Relaxed structures from a DFT study of SiH2(NEt2)2 adsorbed on fluorinated rutile SnO2(110), with 4.7 terminal F and 4.7 bridging F per nm²

They can include metastable forms and reference structures, such as a clean host or a free molecule. Learned potentials proposed many of the starting structures, and made any amorphous part.

A slab (C8F32H22N2O112SiSn64), relaxed in r2SCAN+rVV10 with the first 104 atoms held:
241
Lattice="14.4465 0 0 -6.2327 11.8843 0 0 0 38" pbc="T T F"
F 0.001 -0.001 5
F 2.834 1.485 5
F 5.666 2.97 5
F 8.499 4.456 5
F -3.115 5.941 5
F -0.283 7.427 5
F 2.55 8.912 5
F 5.382 10.398 5
F 7.221 0.004 5.769
F 10.053 1.489 5.769
F -1.56 2.974 5.769
F 1.272 4.46 5.769
F 4.104 5.946 5.769
F 6.937 7.431 5.769
F -4.677 8.917 5.769
F -1.844 10.402 5.769
Sn -0.003 0.004 6.896
Sn 2.83 1.49 6.896
Sn 5.662 2.975 6.896
Sn 8.495 4.461 6.896
Sn -3.119 5.946 6.896
Sn -0.287 7.432 6.896
Sn 2.546 8.918 6.896
Sn 5.378 10.403 6.896
O 12.404 0.45 7.004
O 4.869 1.046 7.01
O 0.79 1.935 7.004
O 7.701 2.531 7.01
O 3.623 3.421 7.004
O 10.534 4.017 7.01
O 6.455 4.906 7.004
O -1.08 5.502 7.01
O 9.288 6.392 7.004
O 1.752 6.988 7.01
O -2.326 7.877 7.004
O 4.585 8.473 7.01
O 0.506 9.363 7.004
O 7.417 9.959 7.01
O 3.339 10.848 7.004
O -4.197 11.444 7.01
Sn 8.637 0.747 7.099
Sn 11.469 2.233 7.099
Sn -0.145 3.718 7.099
Sn 2.688 5.204 7.099
Sn 5.52 6.689 7.099
Sn 8.353 8.175 7.099
Sn -3.261 9.661 7.099
Sn -0.429 11.146 7.099
O 7.22 0.006 8.351
O 10.052 1.491 8.351
O -1.562 2.977 8.351
O 1.271 4.463 8.351
O 4.103 5.948 8.351
O 6.936 7.434 8.351
O -4.678 8.919 8.351
O -1.845 10.405 8.351
O -0.003 0.005 8.982
O 2.829 1.491 8.982
O 5.662 2.977 8.982
O 8.494 4.462 8.982
O -3.12 5.948 8.982
O -0.287 7.433 8.982
O 2.546 8.919 8.982
O 5.378 10.404 8.982
Sn 1.414 0.747 10.277
Sn 4.246 2.232 10.277
Sn 7.079 3.718 10.277
Sn 9.912 5.204 10.277
Sn -1.702 6.689 10.277
Sn 1.13 8.175 10.277
Sn 3.963 9.66 10.277
Sn 6.795 11.146 10.277
Sn 7.221 0.004 10.414
O 5.2 0.414 10.362
O 12.073 1.081 10.362
Sn 10.053 1.49 10.414
O 8.033 1.899 10.362
O 0.459 2.567 10.362
Sn -1.561 2.976 10.414
O 10.865 3.385 10.362
O 3.292 4.052 10.362
Sn 1.272 4.461 10.414
O -0.749 4.87 10.362
O 6.125 5.538 10.362
Sn 4.104 5.947 10.414
O 2.084 6.356 10.362
O 8.957 7.024 10.362
Sn 6.937 7.432 10.414
O 4.916 7.842 10.362
O -2.657 8.509 10.362
Sn -4.677 8.918 10.414
O 7.749 9.327 10.362
O 0.176 9.995 10.362
Sn -1.845 10.403 10.414
O -3.865 10.813 10.362
O 3.008 11.48 10.362
O -0.003 0.005 11.594
O 2.83 1.49 11.594
O 5.662 2.976 11.594
O 8.495 4.461 11.594
O -3.119 5.947 11.594
O -0.286 7.433 11.594
O 2.546 8.918 11.594
O 5.378 10.404 11.594
O 7.226 0.008 12.459
O 10.053 1.491 12.468
O 12.879 2.975 12.459
O 1.272 4.462 12.457
O 4.103 5.947 12.458
O 6.936 7.433 12.458
O -4.675 8.919 12.459
O -1.847 10.404 12.457
Sn -0.001 0.006 13.629
Sn 2.83 1.49 13.63
Sn 5.66 2.976 13.626
Sn 8.495 4.462 13.627
Sn -3.118 5.949 13.627
Sn -0.286 7.432 13.63
Sn 2.544 8.916 13.624
Sn 5.38 10.405 13.627
O 12.425 0.415 13.7
O 4.849 1.081 13.696
O 0.811 1.899 13.694
O 7.681 2.568 13.704
O 3.639 3.384 13.692
O 10.515 4.054 13.704
O 6.474 4.87 13.695
O -1.098 5.539 13.696
O 9.308 6.357 13.694
O 1.732 7.021 13.694
O -2.305 7.844 13.692
O 4.565 8.509 13.699
O 0.525 9.326 13.692
O 7.401 9.995 13.694
O 3.359 10.811 13.704
O -4.213 11.48 13.695
Sn 8.642 0.75 13.787
Sn 11.466 2.232 13.789
Sn -0.145 3.718 13.764
Sn 2.687 5.203 13.773
Sn 5.52 6.689 13.77
Sn 8.355 8.176 13.771
Sn -3.259 9.661 13.775
Sn -0.428 11.146 13.762
O 10.053 1.491 15.111
O -1.55 2.975 15.072
O 1.27 4.458 15.077
O 4.105 5.943 15.075
O 6.937 7.432 15.074
O -4.675 8.916 15.078
O -1.839 10.404 15.078
O 0.981 11.883 15.069
O 0.011 0.002 15.699
O 2.829 1.491 15.705
O 5.643 2.985 15.696
O 8.489 4.472 15.696
O -3.116 5.969 15.696
O -0.287 7.434 15.705
O 2.536 8.901 15.693
O 5.388 10.402 15.695
Sn 4.244 2.233 16.95
Sn 7.069 3.723 16.929
Sn 9.915 5.213 16.93
Sn 3.959 9.651 16.916
Sn 6.806 11.147 16.944
Sn 1.416 0.747 16.953
O 7.977 1.936 17.049
O 10.865 3.449 17.038
Sn -1.702 6.691 16.952
Sn 1.128 8.172 16.951
Sn 7.218 0.002 17.14
O 5.184 0.45 17.079
O 12.118 1.044 17.065
O 0.478 2.532 17.086
Sn -1.557 2.978 17.146
O 3.308 4.017 17.073
O -0.766 4.907 17.073
O 6.143 5.505 17.07
O 2.066 6.389 17.068
O 8.973 6.989 17.068
O 4.896 7.871 17.059
O -2.635 8.476 17.072
O 7.735 9.36 17.063
O 0.197 9.959 17.082
O -3.878 10.847 17.069
O 3.014 11.422 17.052
Sn 10.051 1.499 17.212
Sn 1.272 4.462 17.16
Sn 4.103 5.944 17.154
Sn 6.937 7.435 17.151
Sn -4.675 8.918 17.159
Sn -1.845 10.403 17.16
F 2.833 1.49 18.294
F 5.653 2.987 18.29
F 8.507 4.443 18.282
F -3.122 5.956 18.29
F -0.285 7.432 18.296
F 2.553 8.904 18.29
F 5.387 10.357 18.265
F -6.218 11.878 18.292
H 10.01 1.539 18.931
F 7.292 0.042 19.063
F 12.798 2.977 19.063
F 1.261 4.468 19.068
F 4.106 5.953 19.065
F 6.93 7.432 19.061
F 9.768 8.913 19.065
F -1.824 10.413 19.068
H 3.474 11.083 19.836
H 7.884 2.467 19.95
F 12.044 0.164 20.297
H 5.028 8.508 20.328
Si 4.354 11.697 20.837
H 10.292 3.356 20.915
C 7.765 2.515 21.031
H 11.728 2.377 21.093
N 9.948 1.339 21.318
H 6.703 2.411 21.256
H 4.263 7.24 21.277
C 4.762 8.208 21.342
H 8.086 0.425 21.379
H 8.092 3.495 21.381
H 2.929 9.334 21.401
C 10.737 2.548 21.509
C 8.533 1.376 21.683
H 5.691 8.088 21.901
C 3.844 9.24 21.992
N 4.477 10.553 22.096
H 8.437 1.436 22.776
C 10.832 2.988 22.967
H 11.441 3.89 23.032
H 3.543 8.913 22.992
H 5.984 11.619 23.054
C 5.298 10.795 23.272
H 9.851 3.213 23.389
H 5.923 9.912 23.452
H 11.3 2.214 23.577
H 10.122 0.14 24.359
C 4.48 11.121 24.518
H 3.799 10.308 24.769
H 5.14 11.284 25.372

A slab (C8F32H22N2O112SiSn64), relaxed in r2SCAN+rVV10 with the first 104 atoms held:
241
Lattice="14.4465 0 0 -6.2327 11.8843 0 0 0 38" pbc="T T F"
F 0.001 -0.001 5
F 2.834 1.485 5
F 5.666 2.97 5
F 8.499 4.456 5
F -3.115 5.941 5
F -0.283 7.427 5
F 2.55 8.912 5
F 5.382 10.398 5
F 7.221 0.004 5.769
F 10.053 1.489 5.769
F -1.56 2.974 5.769
F 1.272 4.46 5.769
F 4.104 5.946 5.769
F 6.937 7.431 5.769
F -4.677 8.917 5.769
F -1.844 10.402 5.769
Sn -0.003 0.004 6.896
Sn 2.83 1.49 6.896
Sn 5.662 2.975 6.896
Sn 8.495 4.461 6.896
Sn -3.119 5.946 6.896
Sn -0.287 7.432 6.896
Sn 2.546 8.918 6.896
Sn 5.378 10.403 6.896
O 12.404 0.45 7.004
O 4.869 1.046 7.01
O 0.79 1.935 7.004
O 7.701 2.531 7.01
O 3.623 3.421 7.004
O 10.534 4.017 7.01
O 6.455 4.906 7.004
O -1.08 5.502 7.01
O 9.288 6.392 7.004
O 1.752 6.988 7.01
O -2.326 7.877 7.004
O 4.585 8.473 7.01
O 0.506 9.363 7.004
O 7.417 9.959 7.01
O 3.339 10.848 7.004
O -4.197 11.444 7.01
Sn 8.637 0.747 7.099
Sn 11.469 2.233 7.099
Sn -0.145 3.718 7.099
Sn 2.688 5.204 7.099
Sn 5.52 6.689 7.099
Sn 8.353 8.175 7.099
Sn -3.261 9.661 7.099
Sn -0.429 11.146 7.099
O 7.22 0.006 8.351
O 10.052 1.491 8.351
O -1.562 2.977 8.351
O 1.271 4.463 8.351
O 4.103 5.948 8.351
O 6.936 7.434 8.351
O -4.678 8.919 8.351
O -1.845 10.405 8.351
O -0.003 0.005 8.982
O 2.829 1.491 8.982
O 5.662 2.977 8.982
O 8.494 4.462 8.982
O -3.12 5.948 8.982
O -0.287 7.433 8.982
O 2.546 8.919 8.982
O 5.378 10.404 8.982
Sn 1.414 0.747 10.277
Sn 4.246 2.232 10.277
Sn 7.079 3.718 10.277
Sn 9.912 5.204 10.277
Sn -1.702 6.689 10.277
Sn 1.13 8.175 10.277
Sn 3.963 9.66 10.277
Sn 6.795 11.146 10.277
Sn 7.221 0.004 10.414
O 5.2 0.414 10.362
O 12.073 1.081 10.362
Sn 10.053 1.49 10.414
O 8.033 1.899 10.362
O 0.459 2.567 10.362
Sn -1.561 2.976 10.414
O 10.865 3.385 10.362
O 3.292 4.052 10.362
Sn 1.272 4.461 10.414
O -0.749 4.87 10.362
O 6.125 5.538 10.362
Sn 4.104 5.947 10.414
O 2.084 6.356 10.362
O 8.957 7.024 10.362
Sn 6.937 7.432 10.414
O 4.916 7.842 10.362
O -2.657 8.509 10.362
Sn -4.677 8.918 10.414
O 7.749 9.327 10.362
O 0.176 9.995 10.362
Sn -1.845 10.403 10.414
O -3.865 10.813 10.362
O 3.008 11.48 10.362
O -0.003 0.005 11.594
O 2.83 1.49 11.594
O 5.662 2.976 11.594
O 8.495 4.461 11.594
O -3.119 5.947 11.594
O -0.286 7.433 11.594
O 2.546 8.918 11.594
O 5.378 10.404 11.594
O 7.228 0.01 12.46
O 10.055 1.493 12.472
O 12.877 2.973 12.463
O 1.271 4.465 12.458
O 4.101 5.949 12.46
O 6.938 7.435 12.46
O -4.678 8.92 12.462
O -1.847 10.403 12.458
Sn 0 0.006 13.627
Sn 2.829 1.492 13.628
Sn 5.66 2.977 13.625
Sn 8.494 4.463 13.627
Sn -3.119 5.948 13.627
Sn -0.289 7.433 13.624
Sn 2.547 8.919 13.623
Sn 5.38 10.406 13.627
O 12.425 0.414 13.708
O 4.848 1.082 13.701
O 0.81 1.9 13.697
O 7.681 2.569 13.71
O 3.639 3.386 13.698
O 10.514 4.054 13.712
O 6.473 4.872 13.697
O -1.099 5.54 13.7
O 9.307 6.358 13.698
O 1.732 7.024 13.705
O -2.307 7.843 13.695
O 4.567 8.51 13.7
O 0.525 9.326 13.7
O 7.4 9.996 13.703
O 3.359 10.813 13.705
O -4.212 11.481 13.7
Sn 8.645 0.753 13.789
Sn 11.464 2.231 13.798
Sn -0.146 3.719 13.764
Sn 2.685 5.204 13.772
Sn 5.521 6.692 13.768
Sn 8.354 8.177 13.775
Sn -3.261 9.661 13.775
Sn -0.429 11.147 13.757
O 7.213 0 15.067
O 10.053 1.483 15.124
O -1.549 2.979 15.079
O 1.269 4.459 15.08
O 4.106 5.947 15.075
O 6.936 7.432 15.081
O -4.675 8.918 15.085
O -1.838 10.401 15.077
O 0.015 0.003 15.702
O 2.824 1.496 15.707
O 5.645 2.988 15.699
O 8.485 4.479 15.701
O -3.122 5.968 15.7
O -0.297 7.436 15.7
O 2.548 8.914 15.695
O 5.384 10.401 15.701
Sn 4.241 2.238 16.947
Sn 7.071 3.723 16.935
Sn 9.911 5.21 16.938
Sn -1.708 6.691 16.95
Sn 1.127 8.173 16.921
Sn 3.966 9.663 16.935
Sn 6.804 11.149 16.938
Sn 1.416 0.751 16.956
O 7.986 1.938 17.046
O 10.86 3.445 17.047
Sn 7.21 0.017 17.127
O 5.174 0.45 17.069
O 12.12 1.047 17.055
O 0.482 2.539 17.103
O 3.305 4.022 17.082
O -0.767 4.911 17.082
O 6.139 5.506 17.081
Sn 4.104 5.949 17.143
O 2.065 6.393 17.062
O 8.974 6.99 17.082
O 4.898 7.878 17.075
O -2.634 8.479 17.083
O 7.731 9.364 17.075
O 0.202 9.964 17.093
O -3.877 10.851 17.082
O 2.996 11.417 17.078
Sn 10.055 1.492 17.234
Sn -1.559 2.981 17.15
Sn 1.27 4.467 17.16
Sn 6.938 7.435 17.158
Sn -4.677 8.921 17.163
Sn -1.845 10.404 17.153
F 2.836 1.493 18.3
F 5.654 2.98 18.292
F 8.501 4.44 18.288
F -3.122 5.959 18.294
F -0.28 7.437 18.289
F 2.569 8.854 18.277
F 5.376 10.417 18.286
F -6.225 11.882 18.295
H 10.05 1.494 18.939
F 7.196 0.109 19.059
F 12.814 2.956 19.064
F 1.268 4.531 19.076
F 4.09 5.94 19.062
F 6.917 7.436 19.069
F -4.67 8.925 19.072
F -1.808 10.409 19.072
H 0.698 9.583 19.851
F 3.06 10.735 20.235
H 2.507 6.786 20.312
H 4.966 8.63 20.547
H 0.881 7.403 20.572
Si 1.752 9.994 20.776
H 8.583 1.434 21.051
H 4.675 6.997 21.134
C 1.84 7.235 21.066
H -0.858 10.799 21.161
C 4.807 8.032 21.445
N 2.374 8.532 21.457
H 1.193 5.343 21.802
H 7.112 1.913 21.901
N 1.064 11.069 21.921
C 8.117 1.51 22.033
H 5.706 8.098 22.06
C -0.381 11.109 22.094
C 1.664 6.24 22.203
C 3.605 8.548 22.234
H 5.558 0.264 22.274
H 3.793 9.577 22.55
H 8.692 2.204 22.648
H 2.62 5.944 22.636
C 8.073 0.133 22.7
H 2.861 11.644 22.81
H 1.032 6.651 22.993
H -0.623 9.18 23.043
H 3.467 7.955 23.144
C -0.861 10.226 23.245
H -1.942 10.317 23.359
H 7.644 0.209 23.704
H -0.389 10.509 24.187

A slab (C8F32H22N2O112SiSn64, net moment 0.1 μB), relaxed in r2SCAN+rVV10 with the first 104 atoms held:
241
Lattice="14.4465 0 0 -6.2327 11.8843 0 0 0 38" pbc="T T F"
F 0.001 -0.001 5
F 2.834 1.485 5
F 5.666 2.97 5
F 8.499 4.456 5
F -3.115 5.941 5
F -0.283 7.427 5
F 2.55 8.912 5
F 5.382 10.398 5
F 7.221 0.004 5.769
F 10.053 1.489 5.769
F -1.56 2.974 5.769
F 1.272 4.46 5.769
F 4.104 5.946 5.769
F 6.937 7.431 5.769
F -4.677 8.917 5.769
F -1.844 10.402 5.769
Sn -0.003 0.004 6.896
Sn 2.83 1.49 6.896
Sn 5.662 2.975 6.896
Sn 8.495 4.461 6.896
Sn -3.119 5.946 6.896
Sn -0.287 7.432 6.896
Sn 2.546 8.918 6.896
Sn 5.378 10.403 6.896
O 12.404 0.45 7.004
O 4.869 1.046 7.01
O 0.79 1.935 7.004
O 7.701 2.531 7.01
O 3.623 3.421 7.004
O 10.534 4.017 7.01
O 6.455 4.906 7.004
O -1.08 5.502 7.01
O 9.288 6.392 7.004
O 1.752 6.988 7.01
O -2.326 7.877 7.004
O 4.585 8.473 7.01
O 0.506 9.363 7.004
O 7.417 9.959 7.01
O 3.339 10.848 7.004
O -4.197 11.444 7.01
Sn 8.637 0.747 7.099
Sn 11.469 2.233 7.099
Sn -0.145 3.718 7.099
Sn 2.688 5.204 7.099
Sn 5.52 6.689 7.099
Sn 8.353 8.175 7.099
Sn -3.261 9.661 7.099
Sn -0.429 11.146 7.099
O 7.22 0.006 8.351
O 10.052 1.491 8.351
O -1.562 2.977 8.351
O 1.271 4.463 8.351
O 4.103 5.948 8.351
O 6.936 7.434 8.351
O -4.678 8.919 8.351
O -1.845 10.405 8.351
O -0.003 0.005 8.982
O 2.829 1.491 8.982
O 5.662 2.977 8.982
O 8.494 4.462 8.982
O -3.12 5.948 8.982
O -0.287 7.433 8.982
O 2.546 8.919 8.982
O 5.378 10.404 8.982
Sn 1.414 0.747 10.277
Sn 4.246 2.232 10.277
Sn 7.079 3.718 10.277
Sn 9.912 5.204 10.277
Sn -1.702 6.689 10.277
Sn 1.13 8.175 10.277
Sn 3.963 9.66 10.277
Sn 6.795 11.146 10.277
Sn 7.221 0.004 10.414
O 5.2 0.414 10.362
O 12.073 1.081 10.362
Sn 10.053 1.49 10.414
O 8.033 1.899 10.362
O 0.459 2.567 10.362
Sn -1.561 2.976 10.414
O 10.865 3.385 10.362
O 3.292 4.052 10.362
Sn 1.272 4.461 10.414
O -0.749 4.87 10.362
O 6.125 5.538 10.362
Sn 4.104 5.947 10.414
O 2.084 6.356 10.362
O 8.957 7.024 10.362
Sn 6.937 7.432 10.414
O 4.916 7.842 10.362
O -2.657 8.509 10.362
Sn -4.677 8.918 10.414
O 7.749 9.327 10.362
O 0.176 9.995 10.362
Sn -1.845 10.403 10.414
O -3.865 10.813 10.362
O 3.008 11.48 10.362
O -0.003 0.005 11.594
O 2.83 1.49 11.594
O 5.662 2.976 11.594
O 8.495 4.461 11.594
O -3.119 5.947 11.594
O -0.286 7.433 11.594
O 2.546 8.918 11.594
O 5.378 10.404 11.594
O 7.222 0.007 12.463
O 10.052 1.491 12.464
O 12.882 2.977 12.461
O 1.272 4.464 12.46
O 4.106 5.95 12.463
O 6.934 7.433 12.464
O 9.768 8.917 12.461
O -1.842 10.405 12.461
Sn -0.004 0.006 13.628
Sn 2.829 1.492 13.627
Sn 5.662 2.977 13.629
Sn 8.492 4.462 13.628
Sn 11.326 5.947 13.623
Sn -0.285 7.435 13.624
Sn 2.547 8.92 13.629
Sn 5.378 10.405 13.63
O 12.423 0.415 13.708
O 4.849 1.082 13.709
O 0.808 1.9 13.706
O 7.682 2.568 13.708
O 3.642 3.386 13.706
O 10.513 4.054 13.71
O 6.473 4.872 13.706
O -1.1 5.541 13.71
O 9.306 6.356 13.707
O 1.734 7.025 13.708
O -2.307 7.842 13.708
O 4.567 8.511 13.709
O 0.527 9.328 13.707
O 7.398 9.995 13.708
O 3.358 10.813 13.707
O -4.216 11.481 13.707
Sn 8.637 0.749 13.778
Sn 11.467 2.233 13.775
Sn -0.147 3.719 13.766
Sn 2.69 5.207 13.771
Sn 5.52 6.691 13.779
Sn 8.35 8.175 13.772
Sn -3.262 9.662 13.764
Sn -0.426 11.149 13.773
O 7.221 0.003 15.089
O 10.053 1.491 15.089
O -1.56 2.98 15.081
O 1.27 4.462 15.076
O 4.101 5.951 15.09
O 6.939 7.431 15.091
O -4.675 8.917 15.078
O -1.846 10.4 15.078
O -0.004 0.005 15.709
O 2.826 1.495 15.708
O 5.661 2.981 15.71
O 8.485 4.466 15.709
O 11.322 5.952 15.703
O -0.284 7.44 15.704
O 2.55 8.919 15.712
O 5.378 10.406 15.712
Sn 1.411 0.751 16.948
Sn 4.245 2.236 16.95
Sn 9.907 5.203 16.94
Sn -1.703 6.693 16.926
Sn 1.131 8.18 16.948
Sn 7.075 3.72 16.958
Sn 3.963 9.664 16.959
Sn 6.793 11.15 16.953
O 5.179 0.451 17.075
O 12.095 1.053 17.091
O 8.011 1.937 17.089
O 0.473 2.535 17.087
O 10.847 3.425 17.076
O 3.308 4.021 17.082
Sn 1.273 4.46 17.139
O -0.765 4.912 17.084
O 6.14 5.505 17.098
O 2.056 6.392 17.09
O 8.984 6.992 17.095
O 4.901 7.88 17.098
O -2.64 8.476 17.101
Sn -4.681 8.926 17.144
O 7.731 9.364 17.088
O 0.188 9.958 17.087
Sn -1.846 10.411 17.144
O -3.885 10.85 17.081
O 3.026 11.447 17.092
Sn 7.22 0.007 17.167
Sn 10.051 1.493 17.167
Sn 12.882 2.981 17.153
Sn 4.101 5.951 17.168
Sn 6.938 7.433 17.168
F 0.001 0.008 18.302
F 2.825 1.492 18.299
F 5.655 2.975 18.303
F 8.5 4.47 18.303
F -3.105 5.942 18.297
F -0.304 7.433 18.302
F 2.54 8.915 18.306
F 5.382 10.408 18.304
F 10.059 1.515 19.077
F -1.568 3.022 19.073
F 1.273 4.447 19.062
F 4.066 5.959 19.082
F 6.974 7.422 19.085
F -4.678 8.931 19.07
F -1.853 10.428 19.065
F 0.967 11.871 19.079
H 10.474 6.988 20.208
H 1.4 6.325 20.322
H -1.917 8.35 20.301
H -0.529 5.152 20.361
H 0.61 7.872 20.707
H -3.292 9.211 20.887
H -0.157 2.811 21.019
C 1.28 7.097 21.082
H 8.269 7.013 21.241
C -2.413 8.661 21.232
C 10.405 6.835 21.285
H 2.26 7.544 21.25
H -1.814 4.533 21.391
C -0.76 4.818 21.377
H -1.217 10.401 21.433
H 10.416 5.763 21.492
H 1.165 3.828 21.574
H 9.088 8.524 21.606
C 0.107 3.609 21.71
C 9.101 7.452 21.794
N -2.885 7.466 21.919
C -1.5 9.548 22.048
N -0.567 5.917 22.325
H -0.579 9.043 22.347
C 0.765 6.514 22.394
H -0.071 3.275 22.735
H 1.455 5.732 22.732
H 8.968 7.266 22.861
H -2 9.911 22.948
Si -1.946 6.595 23.116
H 0.745 7.279 23.174
H -2.83 5.51 23.581
H -1.477 7.497 24.181

A slab (C8F32H22N2O112SiSn64, net moment 1.9 μB), relaxed in r2SCAN+rVV10 with the first 104 atoms held:
241
Lattice="14.4465 0 0 -6.2327 11.8843 0 0 0 38" pbc="T T F"
F 0.001 -0.001 5
F 2.834 1.485 5
F 5.666 2.97 5
F 8.499 4.456 5
F -3.115 5.941 5
F -0.283 7.427 5
F 2.55 8.912 5
F 5.382 10.398 5
F 7.221 0.004 5.769
F 10.053 1.489 5.769
F -1.56 2.974 5.769
F 1.272 4.46 5.769
F 4.104 5.946 5.769
F 6.937 7.431 5.769
F -4.677 8.917 5.769
F -1.844 10.402 5.769
Sn -0.003 0.004 6.896
Sn 2.83 1.49 6.896
Sn 5.662 2.975 6.896
Sn 8.495 4.461 6.896
Sn -3.119 5.946 6.896
Sn -0.287 7.432 6.896
Sn 2.546 8.918 6.896
Sn 5.378 10.403 6.896
O 12.404 0.45 7.004
O 4.869 1.046 7.01
O 0.79 1.935 7.004
O 7.701 2.531 7.01
O 3.623 3.421 7.004
O 10.534 4.017 7.01
O 6.455 4.906 7.004
O -1.08 5.502 7.01
O 9.288 6.392 7.004
O 1.752 6.988 7.01
O -2.326 7.877 7.004
O 4.585 8.473 7.01
O 0.506 9.363 7.004
O 7.417 9.959 7.01
O 3.339 10.848 7.004
O -4.197 11.444 7.01
Sn 8.637 0.747 7.099
Sn 11.469 2.233 7.099
Sn -0.145 3.718 7.099
Sn 2.688 5.204 7.099
Sn 5.52 6.689 7.099
Sn 8.353 8.175 7.099
Sn -3.261 9.661 7.099
Sn -0.429 11.146 7.099
O 7.22 0.006 8.351
O 10.052 1.491 8.351
O -1.562 2.977 8.351
O 1.271 4.463 8.351
O 4.103 5.948 8.351
O 6.936 7.434 8.351
O -4.678 8.919 8.351
O -1.845 10.405 8.351
O -0.003 0.005 8.982
O 2.829 1.491 8.982
O 5.662 2.977 8.982
O 8.494 4.462 8.982
O -3.12 5.948 8.982
O -0.287 7.433 8.982
O 2.546 8.919 8.982
O 5.378 10.404 8.982
Sn 1.414 0.747 10.277
Sn 4.246 2.232 10.277
Sn 7.079 3.718 10.277
Sn 9.912 5.204 10.277
Sn -1.702 6.689 10.277
Sn 1.13 8.175 10.277
Sn 3.963 9.66 10.277
Sn 6.795 11.146 10.277
Sn 7.221 0.004 10.414
O 5.2 0.414 10.362
O 12.073 1.081 10.362
Sn 10.053 1.49 10.414
O 8.033 1.899 10.362
O 0.459 2.567 10.362
Sn -1.561 2.976 10.414
O 10.865 3.385 10.362
O 3.292 4.052 10.362
Sn 1.272 4.461 10.414
O -0.749 4.87 10.362
O 6.125 5.538 10.362
Sn 4.104 5.947 10.414
O 2.084 6.356 10.362
O 8.957 7.024 10.362
Sn 6.937 7.432 10.414
O 4.916 7.842 10.362
O -2.657 8.509 10.362
Sn -4.677 8.918 10.414
O 7.749 9.327 10.362
O 0.176 9.995 10.362
Sn -1.845 10.403 10.414
O -3.865 10.813 10.362
O 3.008 11.48 10.362
O -0.003 0.005 11.594
O 2.83 1.49 11.594
O 5.662 2.976 11.594
O 8.495 4.461 11.594
O -3.119 5.947 11.594
O -0.286 7.433 11.594
O 2.546 8.918 11.594
O 5.378 10.404 11.594
O 7.22 0.004 12.464
O 10.05 1.489 12.462
O -1.561 2.976 12.46
O 1.274 4.463 12.462
O 4.105 5.947 12.464
O 6.937 7.433 12.464
O -4.677 8.918 12.464
O -1.845 10.403 12.464
Sn -0.004 0.005 13.623
Sn 2.831 1.491 13.625
Sn 5.663 2.976 13.629
Sn 8.493 4.461 13.627
Sn -3.12 5.947 13.623
Sn -0.285 7.433 13.625
Sn 2.546 8.918 13.629
Sn 5.377 10.403 13.627
O 12.423 0.414 13.706
O 4.851 1.082 13.708
O 0.81 1.899 13.708
O 7.683 2.566 13.707
O 3.642 3.385 13.707
O 10.515 4.052 13.706
O 6.474 4.87 13.707
O -1.098 5.538 13.707
O 9.307 6.354 13.71
O 1.734 7.023 13.708
O -2.306 7.84 13.711
O 4.566 8.509 13.707
O 0.526 9.327 13.708
O 7.398 9.995 13.71
O 3.358 10.813 13.707
O -4.216 11.482 13.712
Sn 8.635 0.747 13.777
Sn 11.467 2.232 13.766
Sn -0.142 3.72 13.766
Sn 2.69 5.205 13.777
Sn 5.521 6.69 13.777
Sn 8.353 8.175 13.777
Sn -3.261 9.661 13.776
Sn -0.429 11.146 13.776
O 7.22 0.005 15.091
O 10.056 1.492 15.086
O -1.561 2.976 15.076
O 1.268 4.46 15.087
O 4.103 5.946 15.091
O 6.936 7.432 15.088
O -4.677 8.918 15.087
O -1.845 10.404 15.087
O 14.437 0.011 15.703
O 2.833 1.497 15.705
O 5.664 2.978 15.71
O 8.492 4.455 15.708
O 11.329 5.938 15.703
O -0.279 7.431 15.705
O 2.548 8.918 15.711
O 5.372 10.405 15.708
Sn 1.417 0.745 16.928
Sn 9.906 5.205 16.939
Sn -1.703 6.694 16.928
Sn 6.792 11.142 16.939
Sn 4.249 2.235 16.95
Sn 7.078 3.719 16.958
Sn 1.133 8.177 16.95
Sn 3.962 9.66 16.958
O 5.178 0.449 17.089
O 12.097 1.048 17.095
O 8.017 1.936 17.09
O 0.475 2.528 17.097
Sn 12.884 2.975 17.137
O 10.851 3.423 17.096
O 3.304 4.015 17.093
O -0.772 4.905 17.097
O 6.144 5.502 17.089
O 2.06 6.387 17.093
O 8.978 6.989 17.081
O 4.898 7.878 17.089
O -2.637 8.473 17.081
O 7.732 9.364 17.081
O 0.192 9.956 17.089
O -3.884 10.849 17.082
O 3.03 11.447 17.091
Sn 7.22 0.004 17.168
Sn 10.051 1.489 17.158
Sn 1.272 4.462 17.16
Sn 4.105 5.947 17.168
Sn 6.937 7.432 17.166
Sn -4.677 8.918 17.164
Sn -1.844 10.404 17.164
F 2.819 1.497 18.297
F 5.66 2.975 18.303
F 8.504 4.461 18.303
F -3.123 5.959 18.292
F -0.287 7.419 18.297
F 2.544 8.916 18.303
F 5.384 10.411 18.303
F -6.228 11.879 18.292
F 7.224 0.007 19.078
F 10.081 1.505 19.078
F -1.549 2.981 19.069
F 1.238 4.444 19.087
F 4.086 5.938 19.079
F 6.95 7.439 19.076
F -4.668 8.923 19.079
F -1.863 10.394 19.078
H 0.193 1.684 19.96
H -1.634 5.151 19.96
H 2.326 0.402 20.428
H 10.519 4.969 20.433
H -1.473 7.633 20.432
H 6.945 11.79 20.426
H 12.006 1.227 20.524
H 10.943 3.254 20.513
H 1.398 2.641 20.797
H -0.158 5.594 20.792
C 0.741 1.777 20.901
C -1.242 5.546 20.901
C 12.507 0.446 21.094
C 10.585 4.104 21.092
H -5.302 11.494 21.144
C 1.547 0.508 21.183
H -2.914 6.936 21.156
C -1.825 6.931 21.188
H 9.579 3.882 21.448
H 5.523 11.625 21.45
N -0.214 2.058 21.968
N -1.552 4.599 21.966
H 2.031 0.565 22.159
H -1.497 7.296 22.163
C 13.259 1.017 22.287
C 11.485 4.388 22.286
H 0.971 4.305 22.553
Si -0.323 3.624 22.718
H 13.806 0.211 22.797
H 11.133 5.29 22.805
H 12.56 1.425 23.021
H 11.425 3.574 23.013
H -0.766 3.392 24.11
